DFT results

At the BLYP level, Co-site Fe (FeCo) (site 1 of 5) in RhCo₄ (space group #187) (12.5% Fe) shows a near-Fermi-level density of states (DOS, window half-width ≈ 0.4 eV) of 1.267 states/eV per atom, a spin polarization near the Fermi level of -25.65 %, a net μ_spin per cell of 14.69 μ_B and a maximum spin magnetic moment on a single atom of 2.384 μ_B.
At the AM05 level, Cu₂Fe₂Co₂SnGe₃ (space group #25) shows a near-Fermi-level density of states (DOS, window half-width ≈ 0.4 eV) of 0.745 states/eV per atom, a spin polarization near the Fermi level of -7.59 % and a maximum spin magnetic moment on a single atom of 0.726 μ_B.
At the vdW-DF2 level, a neutral Sn vacancy (VSn) (site 3 of 3) in Au₄Ga₃Sn₃ (space group #156) (40-atom cell) shows a near-Fermi-level density of states (DOS, window half-width ≈ 0.4 eV) of 0.363 states/eV per atom.
According to rMS-RPBEl, TaNbWAl₉ (space group #42) has a near-Fermi-level density of states (DOS, window half-width ≈ 0.4 eV) of 0.316 states/eV per atom.
In experiments on MnAlGe (P4/nmm), the ordered moment is 1.7 μB (Cu2Sb type, for Mn, M(I) site). According to HSE06, C38-type MnAlGe has a near-Fermi-level density of states (DOS, window half-width ≈ 0.4 eV) of 0.298 states/eV per atom, a spin polarization near the Fermi level of -18.44 % and a maximum spin magnetic moment on a single atom of 3.848 μ_B.
At the r²SCAN+SOC level, Ti-site W (WTi) in ScTi₂Al₄ (space group #139) (1 in 8) shows a near-Fermi-level density of states (DOS, window half-width ≈ 0.4 eV) of 0.723 states/eV per atom.
According to vdW-DF2, Pt-site Ni (NiPt) (site 2 of 2) in FePt₃ (space group #123) (1 in 24) has a near-Fermi-level density of states (DOS, window half-width ≈ 0.4 eV) of 0.973 states/eV per atom, a spin polarization near the Fermi level of -0.05 % and a maximum spin magnetic moment on a single atom of 3.203 μ_B.
At the PBEsol level, Nb-site Rh (RhNb) in δ′-NbN (space group #194) (1 in 18) shows a near-Fermi-level density of states (DOS, window half-width ≈ 0.4 eV) of 0.241 states/eV per atom.
At the MS0 level, FePd₉Ag₂ (space group #123) shows a near-Fermi-level density of states (DOS, window half-width ≈ 0.4 eV) of 0.800 states/eV per atom, a spin polarization near the Fermi level of -23.40 % and a maximum spin magnetic moment on a single atom of 3.493 μ_B.
According to r²SCAN, a neutral Rh vacancy (VRh) (12-fold site) in YRh₃P (space group #107) (25-atom cell) (remark: doubtful: the average over energy may be far from the value at the Fermi level itself, and can even change the other way) has a near-Fermi-level density of states (DOS, window half-width ≈ 0.4 eV) of 0.530 states/eV per atom.
According to HSE06, Zn₇Al (space group #187) has a near-Fermi-level density of states (DOS, window half-width ≈ 0.4 eV) of 0.168 states/eV per atom.
According to PBEsol, neutral Fe on the Si site (FeSi) (3-fold site) in LaFeSi₂ (space group #11) (32-atom cell) has a near-Fermi-level density of states (DOS, window half-width ≈ 0.4 eV) of 0.671 states/eV per atom, a spin polarization near the Fermi level of -4.33 %, a net μ_spin per cell of 1.975 μ_B and a maximum spin magnetic moment on a single atom of 1.904 μ_B.
According to AM05, neutral Al on the Ni site (AlNi) in ScNi₂Al₃ (space group #194) (48-atom cell) has a near-Fermi-level density of states (DOS, window half-width ≈ 0.4 eV) of 0.443 states/eV per atom.
According to vdW-DF2, La substituting for Sc in ScCu2O4 (space group C2/c) (1 in 4) (remark: doubtful: the cells may differ in a second way, such as a distortion that only some of them made, so their differences needn't come from the stated change) has a near-Fermi-level density of states (DOS, window half-width ≈ 0.4 eV) of 0.335 states/eV per atom, a spin polarization near the Fermi level of 25.60 % and a maximum spin magnetic moment on a single atom of 0.394 μ_B.
At the HSE06 level, Mg5AgZn2 (space group Fmmm) shows a near-Fermi-level density of states (DOS, window half-width ≈ 0.4 eV) of 0.276 states/eV per atom.
At the LDA level, vanadium-site Nb (Nb_V) (site 2 of 2) in V₄MoRh₅ (space group #123) (25% Nb) shows a near-Fermi-level density of states (DOS, window half-width ≈ 0.4 eV) of 0.941 states/eV per atom.
According to HSE06, a neutral H interstitial defect (Hᵢ) in HfFeCo₄ (space group #216) (24-atom cell) (remark: doubtful: the cells may be in different spin or electronic states, so their differences needn't come from the stated change) has a near-Fermi-level density of states (DOS, window half-width ≈ 0.4 eV) of 0.326 states/eV per atom, a spin polarization near the Fermi level of -8.76 % and a net μ_spin per cell of 39.56 μ_B.
According to r²SCAN, Pt-site Cu (CuPt) in L12 Pt₃Sn (space group #221) (1 in 24) has a near-Fermi-level density of states (DOS, window half-width ≈ 0.4 eV) of 0.265 states/eV per atom.
According to PBEsol, Mo₁₀B₅C (space group #3) (close pair) has a near-Fermi-level density of states (DOS, window half-width ≈ 0.4 eV) of 0.532 states/eV per atom.
According to LDA, Y substituting for Ti in Ti2C (space group Fd-3m) (12.5% Y) has a near-Fermi-level density of states (DOS, window half-width ≈ 0.4 eV) of 0.642 states/eV per atom.
According to HSE12s, Pt substituting for Fe (14-fold site) in Fe4Al3B2 (space group P4/mmm) (1 in 16) has a near-Fermi-level density of states (DOS, window half-width ≈ 0.4 eV) of 0.076 states/eV per atom.
According to PBEsol, Mn substituting for Sb in Y6Sb2As3Te (space group P-1) (1 in 6) has a near-Fermi-level density of states (DOS, window half-width ≈ 0.4 eV) of 0.350 states/eV per atom, a spin polarization near the Fermi level of -19.55 %, a net μ_spin per cell of 3.273 μ_B and a maximum spin magnetic moment on a single atom of 3.528 μ_B.
At the BLYP level, Mg₆Pt₈ZnCd (space group #65) shows a near-Fermi-level density of states (DOS, window half-width ≈ 0.4 eV) of 0.220 states/eV per atom.
According to WC, La2CuO4 (space group Cmce) has a near-Fermi-level density of states (DOS, window half-width ≈ 0.4 eV) of 0.159 states/eV per atom.